Simulation summary

HSE06 gives a strontium atom occupying a zirconium lattice site paired with a chlorine atom occupying an oxygen lattice site in m-zirconia (charge -2, spin 1/2, on the O site with 3 Zr at a mean 2.09 Å, about C1 symmetry, nucleus: Cl with 2 Zr at 2.45 to 2.49 Å, 2 O at 2.60 to 2.68 Å and 1 Sr at 2.74 Å, part of the defect, 2.49 Å from the atom with the most spin) (remark: the sign means little, as η is near 1) a ³⁵Cl quadrupole coupling constant of -13.3 MHz and an EFG asymmetry parameter η of 0.98. PBEsol on HSE06 geometries predicts that silicon on the carbon site paired with a chlorine atom occupying a carbon lattice site in 4H-silicon carbide (4H polytype, charge +2, spin 1/2, on the hexagonal site of C and the quasi-cubic site of C, about Cs symmetry, nucleus: Cl with 4 Si at 2.23 to 2.54 Å, part of the defect, 2.54 Å from the atom with the most spin) has a ³⁵Cl quadrupole coupling constant of 8.64 MHz and an atomic spin population (Voronoi partitioning) of 0.020 electrons. r2SCAN on HSE06 geometries predicts that a nitrogen atom occupying an oxygen lattice site paired with a chlorine atom occupying an oxygen lattice site in corundum (alumina) (charge +1, spin 1/2, about C1 symmetry, nucleus: Cl with 4 Al at 2.15 to 2.32 Å, part of the defect, 2.61 Å from the atom with the most spin) has a ³⁵Cl quadrupole coupling constant of 13.5 MHz and an atomic spin population (Voronoi partitioning) of 0.056 electrons.